Simulation summary

When PtZnAg7 (Imm2) is calculated with PET-OMat-S (machine-learned potential), the heat of formation is 0.0 eV per atom. We ran DFT (r2SCAN) on Rh-site Fe (Fe_Rh) (next to 3 Pt, 6 Rh and 3 Ru) in Ru7Rh2Pt5 (P3m1) (Fe doping level: 16.7%) and found that its DOS within ~0.4 eV of EF is 1.090 states/eV per atom, its spin polarization P close to the Fermi level is 1.64 % and its maximum local spin moment is 3.300 Bohr magnetons. When Cd2HgS3 (P6_3mc) is calculated with hybrid DFT (HSE06), the calculated largest Eg near the Fermi energy is 1.443 eV and the calculated energy gap between occupied and unoccupied states is 1.443 eV. We ran DFT (PBEsol) on a neutral vacant Pt site (Va_Pt) in LiHfPtAl (F-43m) (vs. pure elements, 32 atoms/cell) and found that its formation enthalpy is 5.3 eV. We ran PBEsol+D3(BJ) on a (11-20) thin film of LiBr (approx. thickness 8 Å, I instead of the outermost Br) and found that its calculated electronic band gap is 4.6 eV. When Lu2S2Te (Immm) is calculated with hybrid DFT (HSE06), the calculated electronic band gap is 2.5 eV. We ran HSE12s on rocksalt PuAs and found that its total magnetic moment per atom is 2.5 μ_B/atom. As measured, PuAs (Fm-3m) has a saturation moment per atom of 0.175 μB. When Sc4Pt2AgZn (R-3m) is calculated with DFT (PBEsol), the volume per atom is 18 Å3/atom. We ran DFT (r2SCAN) on a neutral C interstitial in Cu6BiO8 (Fm-3m) (30-atom cell, from the pure elements) and found that its formation enthalpy is 1.0 eV. When Ti-site vanadium in Ti6Rh7Al16 (Fm-3m) (sublattice concentration 1/6) is calculated with hybrid DFT (HSE06), the DOS within ~0.4 eV of EF is 0.311 states/eV per atom. When CoAgCu (C2/m) is calculated with hybrid DFT (HSE06), the DOS within ~0.2 eV of EF is 0.260 states/eV per atom and the spin polarization P close to the Fermi level is -19.08 %. When Ag6AsPSe8 (Pm) is calculated with DFT (r2SCAN), the calculated density is 5.793 g/cm3, the average nearest-neighbour interatomic distance is 2.412 angstrom, the unit-cell parameter a is 6.711 angstrom, the cell parameter along the b axis is 8.021 angstrom, the c-axis lattice parameter is 7.375 angstrom and the angle β between the conventional lattice vectors a and c is 90.00 °. When Zr3AuC (Cmcm) is calculated with DFT (PBEsol), the lowest zone-center optical phonon frequency (negative if imaginary) is 81.47 1/cm. We ran r2SCAN+rVV10 on LaYMn4Si4 (P4/mmm) and found that its DOS within ~0.4 eV of EF is 0.569 states/eV per atom, its spin polarization P close to the Fermi level is -30.15 % and its maximum local spin moment is 2.393 Bohr magnetons. When a (010)-oriented surface of Ga6P2As3Sb (Cm) (slab thickness = 17.9 Å) is calculated with hybrid DFT (HSE06), the calculated smallest direct gap is 1.577 eV. When a (001)-oriented surface of Au12Ge (Im-3) (slab thickness = 3.8 Å) is calculated with HISS, the workfunction is 5.4 eV. When the (100) surface of Mg6AgAl (I4/mmm) (6.7 Å film) is calculated with hybrid DFT (HSE06), the DOS within ~0.2 eV of EF is 0.362 states/eV per atom. When a (10-10)-oriented surface of Zr6CO2 (P-31m) (slab thickness = 19.5 Å) is calculated with DFT (r2SCAN), the workfunction is 3.1 eV. We ran DFT (r2SCAN) on a (100)-oriented surface of Ca4FeO5 (I4/m) (slab thickness = 3.7 Å) and found that its CBM depth below vacuum is 1.7 eV. We ran r2SCAN+D3(BJ) on Mg-site Cu (Cu_Mg) (site 2 of 2) in ordered Mg0.75Cd0.25O (Pmn2_1) (sublattice concentration 1/12) and found that its net spin magnetisation per cell is 1 Bohr magnetons and its maximum local spin moment is 0.687 Bohr magnetons. When Cu6InO8 (Fm-3m) is calculated with hybrid DFT (HSE06), the polycrystalline Poisson's ratio ν (Hill average) is 0.372. We ran hybrid DFT (HSE06) on Ru-site Cu (Cu_Ru) (site 4 of 10) in MoRu5Co (P3m1) (Cu doping level: 10%) (remark: doubtful: the cells may be in different spin or electronic states, so their differences needn't come from the stated change) and found that its spin polarization P close to the Fermi level is -3.58 % and its net spin magnetisation per cell is 4.225 Bohr magnetons. We ran DFT-LDA on Hf2WAl2Ga (C2/m) (remark: doubtful: it includes the strain energy of another functional's geometry) and found that its heat of formation is -0.3 eV per atom. When a nanosheet of Ni5SiSe2 (I4/mmm) (number of layers: 3) is calculated with r2SCAN+D3(BJ), the DOS within ~0.2 eV of EF is 0.542 states/eV per atom. When NaCl-type SnSe is calculated with hybrid DFT (HSE06), the calculated energy gap between occupied and unoccupied states is 0.000 eV. When Ba3PdPt2Mn3Ga3 (Cm) is calculated with hybrid DFT (HSE06), the DOS within ~0.4 eV of EF is 0.374 states/eV per atom, the spin polarization P close to the Fermi level is 14.75 % and the maximum local spin moment is 4.282 Bohr magnetons. We ran hybrid DFT (HSE06) on a (0001) thin film of HfSi2 (approx. thickness 11 Å, Zr instead of the outermost Hf) and found that its calculated electronic band gap is 0.0 eV. When a neutral vacant In site (Va_In) in Fe3In (P6_3/mmc) (24-atom supercell, In-rich conditions) is calculated with MS1 (remark: doubtful: it includes the strain energy of another functional's geometry), the formation enthalpy is 2.7 eV. When a (010)-oriented surface of BaO3 (Aea2) (slab thickness = 7.1 Å) is calculated with HSEsol+SOC, the CBM depth below vacuum is 0.9 eV. When a (10-10)-oriented surface of Pd6SnSb2 (P-62m) (slab thickness = 12.9 Å) is calculated with DFT (r2SCAN), the DOS within ~0.2 eV of EF is 0.370 states/eV per atom. When Pd-site Zn (Zn_Pd) (site 1 of 4) in Ca2Pd9Bi (P4/mmm) (sublattice concentration 1/18) is calculated with MS-B86bl (remark: doubtful: it includes the strain energy of another functional's geometry), the substitutional energy is -0.2 eV. When a (010)-oriented surface of SrAg2InGa (Imm2) (slab thickness = 8.9 Å) is calculated with DFT (r2SCAN), the average nearest-neighbour interatomic distance is 2.767 angstrom, the extent of the slab's atomic coordinates along the surface normal is 7.383 angstrom and the minimum nearest-neighbour distance is 2.558 angstrom.